DFT results

Formula; Space group; System; Method; Remark; Spin polarisation near the Fermi level [%]
Fe2CoNi3; Cmmm; (100)-oriented surface, 6.9 Å film; PBEsol; doubtful; -64.92